DFT results

Formula; System; Functional; Remark; Initial-state Si 2p binding-energy shift from the perfect crystal (mean over 6 atoms 3.0 Å from the defect's centre) [eV]; Initial-state Si 2p binding-energy shift from the perfect crystal (mean over 2 atoms 4.1 Å from the defect's centre) [eV]; Initial-state Si 2p binding-energy shift from the perfect crystal (mean over 4 atoms 4.8 Å from the defect's centre) [eV]; Initial-state Si 2p binding-energy shift from the perfect crystal (mean over 2 atoms 4.9 Å from the defect's centre) [eV]
silicon; Al_Si-Al_Si pair, charge state 0; DFT (r2SCAN); "such values missed their lab check; one k-point can split like atoms by about 0.3 eV; the frozen core may make Si's shifts 10 to 20% too large"; -0.36; -0.07; 0.11; 0.06